Calculated properties

Task: estimate the r²SCAN+rVV10 result for Ru2CoNi3Al6 (Cmmm, #65).
Answer: formation energy -0.7 eV per atom

Q: What does DFT (LDA) give for a nanosheet of TiSSe (P6_3mc, #186) (layer number N = 1) (remark: doubtful: it includes the strain energy of another functional's geometry)?
A: The formation energy is -1.2 eV per atom.

Task: estimate the DFT-PBE result for ordered Li2Se0.75S0.25 (Pm-3m, #221).
Answer: formation energy -1.3 eV per atom

Q: What does DFT-PBE give for Si2SbAs3O14 (P3, #143)?
A: The formation energy is -1.5 eV per atom.

Q: What does vdW-DF-C09 give for TiNiGe (Pnma) (remark: doubtful: it includes the strain energy of another functional's geometry)?
A: The formation energy is -0.7 eV per atom.

Q: What does DFT (LDA) give for a nanosheet of BP (P6_3/mmc, #194) (layer number N = 1)?
A: The formation energy is 0.1 eV per atom.

Task: estimate the PBE+D3 result for a nanosheet of HgGeBr3Cl3 (remark: doubtful: it includes the strain energy of another functional's geometry).
Answer: formation energy -0.6 eV per atom

Task: estimate the DFT-PBEsol result for YInAl2O6 (R32) (remark: doubtful: it includes the strain energy of another functional's geometry).
Answer: formation energy -2.9 eV per atom

Q: What does PET-OMAD-S+D3(BJ) (machine-learned potential) give for a nanosheet of ordered Sn0.5Ge0.5Se2 (C2/m, #12) (layer number N = 1)?
A: The formation energy is -0.1 eV per atom.

Task: estimate the MACE-MPA-0+D3(BJ) (machine-learned potential) result for a nanosheet of SnPtS2Se2 (Pm, #6) (layer number N = 1).
Answer: formation energy -0.3 eV per atom

Task: estimate the PET-MAD-S 1.6 (machine-learned potential) result for a nanosheet of BiSbTa2Se8.
Answer: formation energy -0.4 eV per atom

Q: What does PBE+D3(BJ) give for rock-salt ZnO (Fm-3m)?
A: The formation energy is -1.3 eV per atom.
In the lab, ZnO (P63mc) shows a formation enthalpy of -348.28 kJ/mol (298.15 K).